Compound  Symmetry  Method  Result
Nb2Ru  I4/mmm  r²SCAN  atomic volume 16.5 Å3/atom
HfO6Pb2Ti  P4/mmm  HSE  calculated minimum direct band gap 2.867 eV